Simulation summary

B6 O18 Sr7 Zr1 (space group R-3, No. 148), (11-20) facet, O termination above a half-occupied layer of Sr and Sr; r2SCAN meta-GGA; occupied surface-state energy referenced to the valence band top: 0.34 eV; directionally averaged tensile surface stress: 0.7 N/m
4H-aluminium nitride, N on the Al site, 2a position with (x, y, z) = (0, 0, 0); r²SCAN with HSE06 band edges (remark: further charges may be stable); emission FWHM at 300 K for hole capture in charge state -1: 0.62 eV
Ag1 F8 La2 (space group C2/m, No. 12), (010) facet, F termination above La; r2SCAN meta-GGA; shift of the outer F atoms toward the vacuum, relative to the slab midplane: 0.08 Å
β-trisilicon tetranitride (space group P6_3/m, No. 176), As substituting for Si; HSE06 hybrid DFT; ε(+1/-1) − E_v: 3.15 eV; E_c − ε(+1/-1): 2.61 eV; ε(-1/-3) − E_v: 4.93 eV; E_c − ε(-1/-3): 0.84 eV
titanite-type CaGe2O5 (space group C2/c, No. 15), Ca vacancy; r²SCAN with HSE06 band edges; unpaired electron count at charge +2: 0.00; unpaired electron count at charge +1: 1; unpaired electron count at charge 0: 0.00; unpaired electron count at charge -1: 1; unpaired electron count at charge -2: 0.00
2H-tungsten(IV) telluride (space group P6_3/mmc, No. 194), Te vacancy; r²SCAN+rVV10 with HSE06 band edges; emission FWHM at 300 K for hole capture in charge state -1: 0.23 eV
alpha-quartz SiO2 (space group P3221), Mg on Si's site next to interstitial F; HSE06 hybrid DFT (remark: Mg_Si–F_i(+1) can rearrange into a lower defect; the host may rearrange around Mg_Si–F_i(+1); Mg_Si–F_i can rearrange into a lower defect); spin magnetic moment in the +1 charge state: 0 μ_B
As4 Cd2 Si1 Sn1 (space group I-4, No. 82), Dy substituting for Cd, 2c (0, 0.5, 0.25); r²SCAN+rVV10 with HSE06 band edges (remark: 4f levels left out); ε(+1/0) − E_v: 0.91 eV; E_c − ε(+1/0): 0.00 eV
monoclinic HfO2 (space group P21/c), In on Hf's site next to interstitial Li; PBE0; ε(+1/0) − E_v: 0.68 eV
InGaZnO4 (space group P2/m), Al on Ga's site next to a vacancy of Zn, an ordered alloy; HSE06 hybrid DFT (remark: the host may rearrange around Al_Ga–v_Zn(+1); a lower state of Al_Ga–v_Zn(+1) may be missing; Al_Ga–v_Zn can rearrange into a lower defect); spin magnetic moment in the +1 charge state: 1 μ_B
C18H18Br2N2 (space group P2_1/c, No. 14), N vacancy; HSE06 hybrid DFT; ε(+1/0) − E_v: 1.06 eV; E_c − ε(+1/0): 3.09 eV
thortveitite-type dizinc pyrophosphate, (11-1) facet, a half-occupied layer of O termination above a half-occupied layer of O and P; r2SCAN meta-GGA; shift of the outer O atoms toward the vacuum, relative to the slab midplane: -0.49 Å
3R-copper(I) gallium oxide, Ni substituting for Cu; r²SCAN with HSE06 band edges; zero-phonon energy for electron capture at a centre of charge +1: 1.47 eV; Franck–Condon relaxation energy on electron trapping by the +1 charge state: 0.18 eV; peak photon energy emitted if electron capture by the +1 charge state is radiative: 1.28 eV; PL FWHM (300 K, electron capture, initial charge +1): 0.23 eV
ErPO4 (space group I41/amd), O vacancy; r²SCAN with HSE06 band edges (remark: further charges may be stable); PL FWHM (300 K, electron capture, initial charge +2): 1.00 eV
caesium bismuth bromide perovskite, (10-10) facet, a half-occupied layer of CsBr termination above 2 Br, from the bulk band edges; HSE06 hybrid DFT; VBM depth below vacuum: 6.37 eV
anosovite-type tritantalum pentanitride, Mo substituting for Ta, 8f site at (0, 0.13, 0.56); r²SCAN with HSE06 band edges; emission FWHM at 300 K for hole capture in charge state 0: 0.46 eV
Ga2 Ru1 (space group Fddd, No. 70), Ge substituting for Ga; HSE06 hybrid DFT; ε(+1/0) − E_v: 0.58 eV; E_c − ε(+1/0): 0.00 eV
O6 Sr2 Ta1 Tm1 (space group P2_1/c, No. 14), (10-1) facet, O termination above O and O; r2SCAN meta-GGA; shift of the outer O atoms toward the vacuum, relative to the slab midplane: -0.35 Å
Ba2 O18 Ru7 (space group P-1, No. 2), (010) facet, O termination above RuO and O, from the bulk band edges; r2SCAN meta-GGA; VBM depth below vacuum: 5.37 eV
ilmenite CoMnO3, (10-14) facet, O termination above 2 O; r²SCAN+U; magnetization integrated within the sphere around each topmost Mn atom: 2.60 μ_B; magnetization integrated within the sphere around each topmost Co atom: 2.50 μ_B
Cd4 S1 Te3 (space group Pmm2, No. 25), H in an interstitial position; HSE06 hybrid DFT (remark: further charges may be stable); ε(+1/-1) − E_v: 1.32 eV; E_c − ε(+1/-1): 0.03 eV
Cd3Se2S (space group Cc), S on Cd's site, site 4a at 0.02 0.42 0.01, in the growth that favours it most; r²SCAN+rVV10 with HSE06 band edges; formation energy (charge +2, Fermi level at VBM): 1.72 eV; formation energy (charge +1, Fermi level at VBM): 1.80 eV; formation energy (charge 0, Fermi level at VBM): 2.21 eV; formation energy (charge -1, Fermi level at VBM): 3.51 eV; formation energy (charge -2, Fermi level at VBM): 5.12 eV
Ca1 Cu1 Sb1 (space group P6_3/mmc, No. 194), H in an interstitial position; r²SCAN with HSE06 band edges; ε(0/-1) − E_v: 0.01 eV; E_c − ε(0/-1): 0.29 eV
F3 Mo1 N1 (space group P-1, No. 2); r²SCAN+rVV10; nearest-neighbour Mo–N distance: 1.67 Å; nearest-neighbour Mo–F distance: 1.84 Å